Compound, Symmetry, Theory, Remark, Result, observed
SrTiF6, "R-3m, rhombohedral", r²SCAN, -, crystal density 4.01 g/cm3; energy above the lowest-energy combination of other phases -72 meV atom⁻¹; cohesive energy (E_coh) 5.40 eV/atom, -
MnTe, P4/nmm, HSE, -, calculated smallest valence-to-conduction band separation at the same k-point 3.02 eV; crystal density 4.51 g/cm3, "MnTe (NiAs type, P63/mmc): smallest direct gap 1.3 eV (approximate); MnTe (hexagonal, P63/mmc): density 6 g/cm³ (298 K)"
LuOF, "Pnma, orthorhombic", HSE, -, cell volume per atom 11.9 Å³/atom, -
SbAsS3, "Pnn2, orthorhombic", r²SCAN+rVV10, -, crystal density 3.90 g/cm3; energy above the lowest-energy combination of other phases 22 meV atom⁻¹; cohesive energy (E_coh) 3.24 eV/atom, "SbAsS3 (getchellite, P21/c): density 4.01 g/cm³ (X-ray density from cell)"
TbNbO4, "C2/m, monoclinic", HSE, 4f levels left out, calculated band gap 4.94 eV, -
double perovskite Ba2LuTaO6, -, DD-r²SCANH with spin-orbit coupling, -, excess of the smallest direct bandgap over the fundamental bandgap at the DD-r2SCANH level 0.00 eV, -
KNa2Ni3O6, "C2/m, monoclinic", r²SCAN+U, -, magnetic moment 0.00 μB/atom, -
LiCo2Ge, "Fm-3m, cubic", r²SCAN, -, formation enthalpy -0.07 eV/atom, -
WRh, "Pmma, orthorhombic", r²SCAN, -, crystal density 16.29 g/cm3; energy above the lowest-energy combination of other phases 55 meV atom⁻¹; cohesive energy (E_coh) 6.85 eV/atom; DOS(EF) 0.69 per eV per atom, -
La4PI5, "C2/c, monoclinic", r²SCAN+rVV10, -, formation enthalpy -1.67 eV/atom, -
KMn2PTe, "I4mm, tetragonal", r²SCAN+rVV10, -, cell volume per atom 24.8 Å³/atom, -
K2ZnSiO4, Pc, GGA-PBE, -, cell volume per atom 15.3 Å³/atom, -
Rb2MoF6, "I4/mmm, tetragonal", GGA-PBE, -, maximum local magnetic moment 1.04 μ_B; net magnetization 0.00 T; energy change from FM to the most stable non-FM ordering -1 meV per magnetic atom, -
Pt3Ag3In8Al4, "P4/mmm, tetragonal", r²SCAN, -, formation enthalpy -0.42 eV/atom, -
VRu2Si2, "C2/m, monoclinic", GGA-PBE, -, formation enthalpy -0.35 eV/atom, -
γ-P3N5, -, HSE, -, calculated smallest valence-to-conduction band separation at the same k-point 4.03 eV, -